V_Si near the interface of HfO2 over SiO2 on Si(110), 0.6 Å into the Si from interface 4, the lower (110) face of Si against SiO2, at a site bonded to 1 O + 3 Si / HSE06 (remark: one site in one model; a metastable level; includes a wider rearrangement of the stack; not converged with the cell's size; this method missed its lab check) / defect level (+2/+1) above E_V of silicon: 0.32 eV / E_CBM(Si) − ε(+2/+1): 0.81 eV / (+2/+1) charge transition level above the a-HfO2 VBM: 2.90 eV / (+2/+1) charge transition level below the CBM of amorphous HfO2: 2.65 eV / (+2/+1) charge transition level above the a-SiO2 VBM: 3.91 eV / (+2/+1) charge transition level below the CBM of amorphous SiO2: 3.56 eV
Si4O5N2 on (001) silicon, Si dangling bond (backed by three Si, a model of the Pb1 centre) with Al in place of the Si near the interface, 1.1 Å into the Si from interface 2 / r2SCAN (remark: one site in one model; a metastable level in HSE06; the same calculation in HSE06 missed its lab check) / defect level (+2/+1) above E_V of silicon: 0.55 eV
a Si vacancy near the interface of HfO2 on Si(001), 0.3 Å into the Si from interface 2, the lower (001) face of Si against HfO2, at a site bonded to 2 O + 2 Si / HISS (remark: one site in one model; one charge is only metastable; includes a wider rearrangement of the stack; the same calculation in HSE06 missed its lab check) / defect level (0/-1) above E_V of silicon: 1.59 eV
interstitial H near the interfaces of Hf0.5Zr0.5O2 on an interfacial SiO2 layer on Si(001), 2.3 Å into the amorphous Hf0.5Zr0.5O2 from interface 2, the first interface of SiO2 with Hf0.5Zr0.5O2, bonded to 1 O at charge +1, bonded to 2 Hf at charge -1 / TASK (remark: one site in one model; one charge is only metastable; includes a wider rearrangement of the stack; the H stays a proton, with its electrons on the stack's own atoms; the same calculation in HSE06 missed its lab check) / defect level (0/-1) above E_V of silicon: -0.43 eV
interstitial Si near the interface of SiO2 on Si(001) (model 3), 1.0 Å into the amorphous SiO2 from interface 1, bonded to 3 O at charge +2, bonded to 1 H + 3 Si at charge 0 / r2SCAN (remark: one site in one model; one charge is only metastable; the defect moves or rebonds away from this site; the same calculation in HSE06 missed its lab check) / defect level (+2/+1) above E_V of silicon: -0.57 eV
interstitial H near the interface of Si3N4 on Si(001), 1.5 Å into the amorphous Si3N4 from interface 2, bonded to 1 N at charge +1, bonded to 1 Si at charge -1 / r2SCAN (remark: one site in one model; one charge is only metastable; the H stays a proton, with its electrons on the stack's own atoms; the same calculation in HSE06 missed its lab check) / defect level (+1/0) above E_V of silicon: 1.64 eV
P on Si's site with added H near the interface of Si2N2O on Si(001), 3.5 Å into the Si from interface 1 / r2SCAN (remark: one site in one model; one charge is only metastable; includes a wider rearrangement of the stack; an unsure charge correction; the same calculation in HSE06 missed its lab check) / defect level (+1/0) above E_V of silicon: 1.04 eV
near-interface Si vacancy in Al2O3/Si(001), 1.8 Å into the Si from interface 2, the lower (001) face of Si against Al2O3, at a site bonded to 4 Si / HSE06 (remark: one site in one model; a metastable level; includes a wider rearrangement of the stack; not converged with the cell's size; this method missed its lab check) / defect level (+2/+1) above E_V of silicon: 0.45 eV / E_CBM(Si) − ε(+2/+1): 0.67 eV / (+2/+1) charge transition level above the a-Al2O3 VBM: 3.88 eV / (+2/+1) charge transition level below the CBM of amorphous Al2O3: 1.56 eV
V_O near an interface of ZrO2/SiO2/Si(001), 4.7 Å into the amorphous ZrO2 from interface 3, the second interface of SiO2 with ZrO2, at a site bonded to 3 Zr / TASK (remark: one site in one model; a metastable level in HSE06; the same calculation in HSE06 missed its lab check) / defect level (+1/0) above E_V of silicon: 0.47 eV